First-principles data

When Sr6CdSn(BO3)6 in R-3, No. 148 is calculated with r2SCAN, the mean atomic volume is 12.5 Å3/atom.
We ran r2SCAN on Sc3Ti5N8 in R-3m and found that its mean atomic volume is 10.1 Å3/atom.
When the (010) surface of Fe5Al4Si in C2/m is calculated with r2SCAN, the γ_surf is 1.80 J m⁻².
We ran r2SCAN on CoIr in P-6m2, No. 187 and found that its site magnetic moment (max.) is 2.16 Bohr magnetons, its magnetization is 1.18 T, its absolute spin polarisation at the Fermi level is 43 % and its FM stabilisation energy against the most favourable competing order is 48 meV per magnetic atom.
When NaSmO2 in R-3m, No. 166 is calculated with r2SCAN, the shear modulus is 50 GPa and the modulus of elasticity is 125 GPa.
We ran r2SCAN, against HSE06's band edges on lithium on the beryllium site (Li_Be) in Be5Te3Se2 in C2, No. 5 and found that its dopant acceptor ionisation energy from the valence-band edge is 0.38 eV and its deepest defect level measured from the nearest band edge is 0.38 eV.
We ran r2SCAN on Sc2RuZn3(02-21) surface in R-3m, No. 166 and found that its work function is 3.75 eV.
We ran HSE06 on IrAsSe in P213, No. 198 and found that its computed minimum direct band gap is 2.53 eV.
We ran G0W0 with spin-orbit coupling on TeOF2 in P21 and found that its computed band gap is 6.74 eV.
When Cd11Pd(CN2)12 in C2/m is calculated with B3LYP, the density ρ is 4.62 g/cm3 and the formation energy with respect to competing phases is 158 meV/atom.
When SrGaGe2 in P-3m1, No. 164 is calculated with r2SCAN, the formation energy from the elements is -0.46 eV per atom.
When CaNdTe2 in P4/nmm, No. 129 is calculated with r2SCAN+rVV10, the density ρ is 5.77 g/cm3, the formation energy with respect to competing phases is -2 meV/atom and the total DOS at the Fermi energy is 0.21 per eV per atom.